First-principles data

rev-vdW-DF2 predicts that the band of the antisymmetric Ge-H stretch of GeH3 bonded to Si (2 modes per cell) at the reacting site after the step GeH4(g) → GeH3* + H* (at an adatom and the nearest rest atom (bare Si and bare Si)) on clean Si(111)-2×2 with adatoms (1.5 nm² cell) (remark: not checked against measurements; the product may have lower forms) has an infrared intensity (per cell, field normal to the surface) of 0.7 km/mol. PBEsol predicts that the band of the O-H stretch of weakly hydrogen-bonded OH bonded to Si (2 modes per cell) at the reacting site before the step O-H* + SiMe2(NMe2)2 → O-SiMe2(NMe2)* + HNMe2 on α-cristobalite SiO2(101) surface with 4.9 single silanol groups per nm² (1.6 nm² cell) (remark: not checked against measurements; rough, from few k-points) has an infrared intensity (per cell, summed over both in-plane directions) of 1100 km/mol.